Formula  Space group  Functional  Real dielectric function ε1(633 nm)  Im(ε) at 633 nm
LiRh3Si2  No. 164  DFT (r2SCAN)  3.6  14
VNi9Zn2  No. 123  DFT (r2SCAN)  -17  31
Dy2InGe2  P4/mbm  DFT (r2SCAN)  -0.12  28
LaRhPtGe2  P4/nmm  DFT (r2SCAN)  0.02  16
La2Cu2Zn3  C2/m  DFT (r2SCAN)  -9.4  22
Ta3Cr8Al  No. 156  DFT (r2SCAN)  8.2  35
Y3Rh5Si2  No. 127  DFT (r2SCAN)  -1.3  13
ScTi2GaN  No. 123  DFT (r2SCAN)  13  20
BaYMn2O5  P4/nmm  r²SCAN+U  3.7  0.57
Ag2Se  P212121  DFT (r2SCAN)  16  6.1
In4Se5S  C2/m  r²SCAN+rVV10  11  2.8
Sc4NiPt5  No. 12  DFT (r2SCAN)  -0.16  19
Y2GaSn  No. 11  DFT (r2SCAN)  6.8  13
Rh2HfIn  No. 123  DFT (r2SCAN)  5.5  19
YbPtSi  No. 62  DFT (r2SCAN)  -1.3  12
SrPt5Au7  No. 44  DFT (r2SCAN)  -5.9  17
YMg11Ag  No. 12  DFT (r2SCAN)  -20  25
Hf2MnFe  Fm-3m  DFT (r2SCAN)  0.50  8.4
HfCuSi2  P4/nmm  DFT (r2SCAN)  0.99  23
NbCu2Zn  No. 123  DFT (r2SCAN)  -5.2  11
TiNb3Ga2C2  No. 156  DFT (r2SCAN)  5.9  18
Zr2V4Si3C3  No. 15  DFT (r2SCAN)  0.44  18
MgVIr2  No. 123  DFT (r2SCAN)  3.2  24
LaTa2Ru2  I4/mmm  DFT (r2SCAN)  4.0  22